Calculated properties

| Compound | Case | Method | Remark | Result |
|---|---|---|---|---|
| Se-doped GaN (P63mc, 2.78% of N sites substituted, 1.2×10²¹ cm⁻³) | periodic dopants in charge state q = 0, undoped lattice parameters from r2SCAN, w/o SOC | TASK on r2SCAN geometries | the same calculation in HSE06 missed its lab check | computed change in the band gap on doping (between the host-like band edges) -0.053 eV |
| the reaction OH* → H* + O* on Ni(111) | - | harmonic transition-state theory on optB88-vdW//rev-vdW-DF2 | the same calculation in rev-vdW-DF2 missed its lab check on barriers | log10 of the forward rate constant in s⁻¹ (200 °C) 3.4; log10 of the forward rate constant in s⁻¹ (300 °C) 5.1; log10 of the forward rate constant in s⁻¹ (400 °C) 6.3; log10 of the backward rate constant in s⁻¹ (300 °C, per site at unit coverages) 3.1 |
| the gas-phase dissociative electron attachment e⁻ + YH2 → YH + H⁻ | - | B2GP-PLYP-D3(BJ)//ωB97X-D3(BJ) | not checked against measurements | thermochemical threshold energy at 0 K 2.01 eV |
| hydroxylated monoclinic ZrO$_2$($\bar{1}$11) facet bearing 4.5 bridging OH groups per square nanometer | reaction O-H* + Zr(NMe2)4 → O-Zr(NMe2)3* + HNMe2 (Zr(NMe2)4 = tetrakis(dimethylamido)zirconium) at a full inhibitor layer of (dimethylamino)trimethylsilane (bound by SiMe3(NMe2) + H* → SiC3H9* + C2H7N; 3.0 per nm²), surface cell area 1.33 nm² | rev-vdW-DF2//r2SCAN+rVV10 | not checked against measurements | reaction energy (from the separated reactants to the adsorbed products) 3.02 eV; reaction energy (from the separated reactants to the separated products) 1.70 eV |
| amorphous InGaZnO4 (cooled at 270 K/ps) | O atom (neighbours Ga at 1.84 Å (which has 4 O), In at 2.10 Å (5 O), In at 2.13 Å (6 O)), defect-free, quenched sample 8 | r2SCAN ΔSCF | not checked against measurements; a learned potential made the glass | core-level O 1s binding-energy shift (relative to its element's mean in the defect-free film) 0.27 eV |
| rutile GeO$_2$ | germanium–oxygen divacancy (V$_\text{Ge}$–V$_\text{O}$), ground-state structure at each charge state q | DFT-HSE06 | not checked against measurements | relaxation volume (charge -2, Fermi level at the valence band top) 7.0 Å³; relaxation volume (charge -2, Fermi level at the conduction band bottom) -9.9 Å³; slope of the formation energy with tensile biaxial strain in the (001) plane (charge -2, Fermi level at the valence band top) -213 meV/%; slope of the formation energy with tensile strain under uniaxial stress along [100] (charge -2, Fermi level at the valence band top) -59 meV/% |
| clean (110) facet of Mo | reaction Mo(PhEt)2 → Mo(PhEt)* + PhEt* (Mo(PhEt)2 = bis(ethylbenzene)molybdenum) at a full inhibitor layer of 3-hexyne (bound by hexyne → C6H9* + ½ H2; 3.3 per nm²), surface cell area 1.54 nm² | r2SCAN+rVV10 | not checked against measurements; a surface atom is drawn up, over an unknown barrier; from a constrained structure, not a true saddle; its electronic state is in doubt; the inhibitors move aside, over an unknown barrier | activation barrier (from the adsorbed state) 8.77 eV |
| gaseous GeH3(SH)⁺ | doublet, cation of: (sulfanyl)germane | ωB97X-D3(BJ) | - | Hirshfeld charge on the Ge atom 0.46 e; Hirshfeld charge on each lone H on the central Ge 0.01 e; Hirshfeld charge on the sulfanyl ligand 0.52 e; Hirshfeld spin population on the Ge atom 0.03; Hirshfeld spin population on each lone H on the central Ge 0.02; Hirshfeld spin population on the sulfanyl ligand 0.93 |